First-principles data

[r²SCAN] InAlO2 (space group Pbca), (011) surface, another cut: surface energy = 0.69 J/m²
[r²SCAN] Pd2CuIn (space group No. 139), (112) facet: surface energy = 1.27 J/m²
[RPBE] Pd3Pb2S2 (space group R-3m), (01-15) surface: surface energy = 0.34 J/m²
[r²SCAN] Fe4Ni5 (space group P4/mmm), (111) surface: surface energy = 2.66 J/m²
[r²SCAN] Ga2Si2O7 (space group No. 14), (001) facet: surface energy = 0.94 J/m²
[r²SCAN] InGa7Al24N32 (space group No. 8), (010) facet: surface energy = 2.38 J/m²
[r2SCAN+U+rVV10] NiSO4 (nickelous sulfate) (space group No. 63), (221) facet: surface energy = 1.05 J/m²
[r2SCAN+rVV10] chalcopyrite BeSnP2, (100) facet: surface energy = 1.14 J/m²
[r2SCAN+rVV10] Ag2Ga2SeS3 (space group C2), (20-1) surface: surface energy = 0.57 J/m²
[r²SCAN] WPd7 (space group I4/mmm), (112) surface: surface energy = 1.87 J/m²
[r²SCAN] Ba2PdGe3 (space group No. 69), (111) facet: surface energy = 0.61 J/m²
[r²SCAN] SrZrO3 (space group Cmcm), (110) surface: surface energy = 1.32 J/m²